Calculated properties

crystal, symmetry, system, method, remark, "relaxation energy (charge +1, from the geometry of charge 0) [eV]"
ZnTe, F-43m, "Te vacancy (V_Te), M_tot = 1 μ_B at q = +1, M_tot = 0 μ_B at q = 0", HISS, one charge is never the lowest (negative U); from an extrapolated curve; such values missed their lab check, 0.97